DFT results

hanawaltite (Hg₇O₃Cl₂), -1% biaxial strain in the (001) plane by r2SCAN => elastic strain energy 1.037 meV/atom, average of the two in-plane principal stresses (tension taken as positive) -0.696 GPa
Na₂TlInI₄ (Imma) by PET-MAD-S 1.6 (machine-learned potential) => incompressibility 16 GPa
In3Al2P3As2 (R3m), at 4 GPa by HSE06 => computed Eg 1.57 eV
TiIrSi (Pnma), at 15 GPa by PBEsol => V/N 13.5 Å3/atom
Ag₂PdAuSn₂ (P4/nmm), on the lattice of Cu2PdAuSn2 by HSEsol => computed Eg 0.00 eV
Hf2ZrTiSi4 (Pm) by SevenNet-0 (machine-learned potential) => E_f -0.85 eV atom⁻¹
IrCoSi (P4/nmm) by r2SCAN => V/N 12.2 Å3/atom
TiNi₆Pb (P4/mmm), on the lattice of TiNi6Ge by PET-OMat-S (machine-learned potential) => Hill shear modulus 97.44 GPa, polycrystalline Young's modulus (Hill) 259.5 GPa, second-order elastic constant C11 353.8 GPa, second-order elastic constant C12 214.2 GPa, second-order elastic constant C13 210.1 GPa, second-order elastic constant C33 338.8 GPa
Fe₂PdNi₅ (Pbam), +1% biaxial strain in the (001) plane, other dimensions held by PBEsol => average nearest-neighbor distance 2.469 Å, smallest first-neighbour distance of iron 2.446 Å, longest center-to-vertex distance in the Fe coordination polyhedron 2.641 Å
Ca₂AgHgAs₂ (P6̄m2) by MACE-MPA-0 (machine-learned potential) (remark: without LO-TO splitting) => highest-frequency Γ mode without LO–TO splitting 184 cm^-1
ScPb₂TaO₆ (P4/mbm) by HSE06 => E_f -2.43 eV atom⁻¹
HgWO4 (I41/a) by BEEF-vdW => computed direct gap Eg,dir 2.014 eV
ScNi2B2C (I4/mmm) by PBEsol => second-order elastic constant C33 386.2 GPa, second-order elastic constant C44 52.57 GPa, largest normal-mode wavenumber at the simulation cell's Brillouin-zone center 1369 cm^-1, Poisson's ratio (Voigt–Reuss–Hill average) 0.345, polycrystalline longitudinal sound velocity 7.543 km s⁻¹, transverse acoustic velocity vT in polycrystalline form 3.673 km s⁻¹
Ta₂TiSiC₄ (P3m1), -2% biaxial strain in the (10-10) plane by r2SCAN => V/N 12.6 Å3/atom
ZrTa₂CrC₄ (R3m) by PBEsol+DMFT => computed Eg 0.00 eV
Cr₅NiTe₈ (P2/m) by PBEsol => unit-cell parameter a 6.744 Å, lattice constant b 3.892 Å, c lattice constant 11.74 Å, calculated density 7.218 g/cm3, average nearest-neighbor distance 2.663 Å, lattice angle β of the conventional cell 91.27 °